DFT results

ordered Ta₀.₅Nb₀.₅P (Imm2, no. 44), Imm2 atomic arrangement with 17% mixed pairs by DFT (r2SCAN) → energy relative to the Imm2 order with 33% unlike pairs 0.511 meV/atom